compound	space group	case	functional	remark	result
low quartz (silica)	-	fluorine–hydrogen complex (F(O)–Hᵢ), charge +1, spin 1/2, about C1 symmetry, nucleus: Si with 3 O at 1.57 to 1.59 Å and 1 F at 1.79 Å, 1.98 Å from the atom with the most spin	r2SCAN on HSE06 geometries	this charge is never the stable one; the isotropic part lacks core polarization	²⁹Si isotropic hyperfine coupling constant 21.8 MHz; anisotropic HF interaction constant b for ²⁹Si (defined by A∥ = a + 2b) -2.71 MHz
RP-structured Sr₄Ti₃O₁₀	-	(001) film at +1% biaxial strain, space group Fmm2, the ideal Ruddlesden-Popper cell's axes a ≤ b	PBEsol on r2SCAN+rVV10 geometries	not checked against measurements	mean Z*aa(O) -3.06 e; mean O BEC along b -3.06 e; Born effective charge along c averaged over all O ions -2.95 e
AlCp adsorbed on Al-terminated θ-CuAl2(001)	-	-	RPBE//rev-vdW-DF2	the same calculation in rev-vdW-DF2 missed its lab check	formation energy (against AlCp(g)) -0.85 eV; energy of formation from Al(s), CH₄(g) and H₂(g) 6.37 eV
zirconium	P6₃/mmc	Nᵢ migration, N in 4-fold Zr coordination at the rate-determining saddle point for three-dimensional diffusion	r²SCAN	rough, from a coarse k-mesh	relaxation volume ΔV_rel 9.5 Å^3
a-SiCN:H with 39 at.% H (modeled as Si₃₆N₂₂C₂₈H₅₄)	-	one Ar atom, saddle point at one cell's bottleneck, ring of 13 Si + 10 C + 3 N, center 1.73 Å from the closest atom of the pristine glass, closest contact d(Ar–H) = 2.40 Å	r2SCAN+rVV10	the glass is a bond-switching model; the top is approximate, as no saddle converged	Ar Bader charge -0.02 e; maximum atomic displacement of the glass 2.64 angstrom; ΔE_strain of the amorphous host 0.37 eV
gaseous MnCl3⁻	-	sextet, anion of: manganese trichloride	ωB97X-D3(BJ)	-	Hirshfeld atomic charge of Mn 0.28 e; q_Hirshfeld per Cl atom -0.43 e; integrated spin density on the Mn atom (Hirshfeld partitioning) 4.65; Hirshfeld spin on each Cl 0.12
B2 TlCa	-	structure optimized with r2SCAN	r2SCAN + SOC + Boltzmann transport with a constant relaxation time	the same calculation in r2SCAN missed its lab check on Hall coefficients for a constant mean free path	low-field Hall coefficient R0 at T = 295 K -0.145 ×10⁻¹⁰ m³/C
perovskite SrSnO3	-	(110) film at -2% biaxial strain, space group Pnma, pseudocubic axes a ≤ b	r2SCAN+rVV10	not checked against measurements	lattice parameter a 4.031 angstrom; lattice constant b 4.031 angstrom; lattice constant c 3.957 angstrom; formula unit volume Vfu 64.26 Å^3; average cation–anion–cation bond angle between linked octahedra 157.1 °; largest absolute difference between a cell angle and 90° 2.1 °
Al(111) whose terrace holds 0.9 H atoms per nm²	-	etch step *AlH + *H → AlH2(g) (the Al is an adatom, and takes H from the terrace), surface area of 1.10 nm² per cell	RPBE//r2SCAN+rVV10	not checked against measurements; the initial surface has a lower form	ΔE to the adsorbed final state, prior to desorption -0.67 eV
amorphous InGaZnO4	-	Zn atom (bonded to 4 O; 3.94 Å from the defect) at interstitial H (charge -1; as a hydroxyl; nearest metals Zn at 2.4 Å, Ga at 2.5 Å, Ga at 2.7 Å, Zn at 2.9 Å and Zn at 2.9 Å)	r²SCAN	not checked against measurements; a learned potential made the glass; it may ionize in a larger cell; metals trap two of the electrons, and in HSE06 such forms are almost never as stable as charge +1; without the cell's charged background, about 0.2 eV higher per unit of positive charge; with the core hole its sign may differ	initial-state contribution to the Zn 1s binding energy shift from the average over Zn atoms in the defect-free film -0.48 eV; change in the atom's initial-state Zn 1s binding energy on introducing the defect 0.04 eV
monoclinic ZrO2	P21/c	vacancy of O next to interstitial H, charge -2, spin 1/2, on the O site with 4 Zr at a mean 2.21 Å, about C1 symmetry	PBEsol on HSE06 geometries	-	spin population summed over all H atoms 0.02 electrons; spin population summed over all O atoms 0.28 electrons; spin population summed over all Zr atoms 0.71 electrons
an O vacancy holding two H in amorphous In-Ga-Zn oxide (In:Ga:Zn = 2:3:1)	-	mean over sites	HSE06 (relaxed in HSE06)	a learned potential made the glass; not checked against measurements	metal-to-oxygen transfer barrier for one of two metal-bound H (lowest single hop, giving M–H and OH, charge state 0) 1.43 eV
Ge(110), with one H on each top Ge atom	-	etch step (*Ge)(*GeH)2GeF + HF(g) + HF(g) → (*Ge)(*GeH)GeF2 + *GeH2 + HF(g) (HF breaking the Ge-Ge chain bond, with a second HF as the proton's relay), 1.36 nm² cell	HSE06-D3(BJ)//r2SCAN+rVV10	its k-points omit Γ, so the gap may be too wide	calculated E_gap (thin slab, incl. surface states, before reaction) 2.47 eV; E_HOMO − E_vac of the slab before reaction -5.35 eV; slab conduction band minimum (CBM) including surface states, relative to vacuum, before reaction -2.88 eV; calculated thin-slab band gap including surface states at the transition state 2.18 eV; calculated post-step slab gap (thin slab, incl. surface states, free of gaseous products) 2.41 eV; highest occupied eigenvalue of the reacted slab, referenced to the vacuum level, with no gas-phase products present -5.45 eV
one excess Na atom in organosilicate low-k dielectric (SiCOH) with 1/4 of bridges as CH₂	-	ground-state site in each structural model, averaged over models	PBEsol on r2SCAN geometries	not checked against measurements; the glass is a bond-switching model; charge or spin leaves the guest in some cells	(+1/0) thermodynamic transition level above the valence band edge 4.38 eV
CCH₂CH₂CCCH₂CHC* → CH₂CCCH₂CHC* + CH₂C* on Ir(211)	-	-	rev-vdW-DF2	-	C···C distance in the TS, breaking bond 2.58 angstrom; imaginary frequency of the transition state (magnitude, rigid slab) 340 1/cm; net Bader charge of the adsorbate at the transition state -0.83 e; ZPE(TS) − ZPE(reactant state) -0.15 eV
the aqueous cleavage of the Si-H bond of SiH(SiH3)2-H (a cluster model of silicon) by HCl	-	3 further explicit waters, etchant at 1 mol/L, its parts already together, direct path with no adduct	r2SCAN-D4/SMD//B3LYP-D4	this method missed its lab check; the change with temperature is unreliable	base-10 logarithm of the per-bond Eyring rate in s⁻¹ at 80 °C and a pre-associated etchant concentration of 1 mol L⁻¹ -2.8
clean C54-TiSi₂(001) surface	-	reaction C4H10O3P* → C4H9* + HO3P* at a full inhibitor layer of butylphosphonic acid (bound by BuPO3H2 → PC4H10O3* + H*; 3.8 per nm²), A = 1.57 nm² per cell	RPBE//r2SCAN+rVV10	r2SCAN+rVV10 missed its lab check on layers' densities and losses; the slab has a lower form	activation energy barrier 3.13 eV
bare Mo(110)	-	HfCl4 adsorbed on a full inhibitor layer of bis(dimethylamino)dimethylsilane (bound by SiMe2(NMe2)2 → SiC6H17N2* + ½ H2; 2.0 per nm²), 1.54 nm² cell, gas at 10 Pa	transition-state theory on optB88-vdW//r2SCAN+rVV10	not checked against measurements; it binds more strongly between the inhibitors; rates may be too high at low temperature; with estimated vibrations	log10 of the equilibrium fractional coverage by the intact molecule at 250 °C, ignoring reactions -7.3
germanium-doped HfO₂, orthorhombic, space group Pbcn (No. 60), 37.5% cation-site doping	-	unstressed, disorder represented by a single Hf₂₀Ge₁₂O₆₄ quasirandom cell	r²SCAN	not checked against measurements	min(apc, bpc, cpc) 4.749 angstrom; intermediate edge length of the pseudocubic cell 5.022 angstrom; longest pseudocubic lattice parameter 5.534 angstrom
the gas-phase dissociative electron attachment e⁻ + Co(tBu-dad) → Co⁻ + tBu-dad	-	tBu-dad: 1,4-di-tert-butyl-1,4-diazabutadiene	r2SCAN-D4//ωB97X-D3(BJ)	not checked against measurements; a ground state's spin is unsure	thermodynamic threshold (T = 0 K) 1.44 eV
polar Pca2_1 Hf₀.₅Zr₀.₅O₂(001) slab between the (110) faces of two molybdenum electrodes shorted together	-	8 cation planes thick, ordered alloy, bcc Mo strained to fit the film, abrupt single-domain model, polarization counted from cubic fluorite, polarized from bottom to top, with one O vacancy between cation planes 4 and 5 from the bottom, on a site that is threefold in the bulk, one per 79 Å², neutral cell, planes counted from the interface that the polarization points away from	r2SCAN+rVV10	not checked against measurements	average Bader charge of the cations in cation plane 7 2.66 e; average Bader charge of the cations in cation plane 8 2.26 e
one K atom on a free-standing 1H-MoTe₂ sheet with an O impurity on one Te site of the upper surface	-	-	rev-vdW-DF2 on r2SCAN+rVV10 geometries	not checked against measurements	activation energy for passing through the sheet from above, starting from the landing site 5.21 eV; crossing barrier from the lower face to the upper face, with the landed adatom as initial state 4.55 eV
C on O's site in a stack of monoclinic HfO₂(001) between TaC(001) electrodes	-	1.3 Å from the outermost atomic plane of the electrode at interface 1, coordinated by 2 Hf and 1 Ta, 7.5×10¹³ cm⁻²	HSE	one site in one model; the defect moves or rebonds away from this site; another form of the defect shifts it differently; only its sign was checked against measurements	Δφbn (positive if EWF rises) 0.06 eV
a-AlOF	-	reaction Al* + 3 F* + 2 HCOOH(g) → Al vacancy + AlF(HCOO)2(g) + 2 HF(g) at a top Al atom (originally bonded to 4 F and 2 O), 1.39 nm² cell of a rebuilt version of the surface	RPBE//r2SCAN+rVV10	r2SCAN+rVV10 missed its lab check on which materials etch; one site of one small amorphous model	overall reaction energy per atom removed 3.15 eV